{"formula": "monoclinic AgAuS", "sg": "C2/c", "xc": "HSE06+D3", "cell volume per atom [Å^3/atom]": 22.9}
{"formula": "rhombohedral In3Al4P4As3", "sg": "R3m", "case": "under an applied pressure of 3 GPa", "xc": "PET-MAD-S 1.6 (machine-learned potential)", "cell volume per atom [Å^3/atom]": 22.8}